Simulation summary

When CaAgAuSiS4 (C2) is calculated with SCAN+rVV10, the mean electron mass is 0.32 m_e.
When Pb2CdSSe2 (Imm2) is calculated with r2SCAN+SOC (remark: doubtful), the mean electron mass is 0.24 m_e.